Computed values

PF3 adlayer on the Al/Co-terminated CoAl(110) surface, in-plane cell area 0.91 nm² by RPBE//rev-vdW-DF2 (remark: not checked against measurements) -> adsorption energy per adsorbate averaged over the adlayer, 1.1 per square nanometre, negative if bound -1.34 eV, adsorption energy per adsorbate averaged over the adlayer, 2.2 per square nanometre, negative if bound -1.35 eV, adsorption energy per adsorbate averaged over the adlayer, 3.3 per square nanometre, negative if bound -1.29 eV, adsorption energy per adsorbate averaged over the adlayer, 4.4 per square nanometre, negative if bound -1.26 eV, adsorption energy per adsorbate averaged over the adlayer, 5.5 per square nanometre, negative if bound -0.75 eV
clean AlN(10-10), surface N atom (bonded to H and 3 Al; level with the adsorbate-free surface's top heavy atom) beside reacted iPrOH (split into C3H7O (on Al) and H (on N)), at a coverage of 1.08/nm² by PBEsol ΔSCF on r²SCAN+rVV10 geometries (remark: its lab check passed, but had no case like this; other products may be lower) -> N 1s BE (vs. E_vac of the adsorbate-free surface, one-point calibration to experiment) 402.31 eV, EB(N 1s) − EB(substrate N 1s) 0.96 eV
Cl at the coincidence interface of Cu(111) with two sheets of graphene, one solute in every 0.66 nm², 12:13 surface cells coincident, 16.1° twist, graphene lattice strained by -1.5% and -1.5% by rev-vdW-DF2 (remark: the same calculation in r2SCAN missed its lab check; an idealized interface, with no sites tried inside the graphene) -> Rice–Wang ΔW_sep per solute atom (solute on the graphene fracture surface, < 0 if embrittling) 1.22 eV
α-alumina (space group R-3c), Ga substituting for Al (Ga_Al), charge +1, spin 1/2, about C1 symmetry, nucleus: Al with 6 O at 1.82 to 2.00 Å, 1.85 Å from the atom with the most spin by HSE06 -> quadrupole coupling constant CQ(²⁷Al) -2.89 MHz, EFG asymmetry (Vxx − Vyy)/Vzz 0.76, integrated spin magnetization in the atom's Voronoi volume -0.009 electrons, PAW-sphere s spin population of the atom -0.003 electrons, atomic p spin population ρp (PAW sphere) -0.005 electrons, d-projected spin magnetization within the atom's PAW sphere -0.002 electrons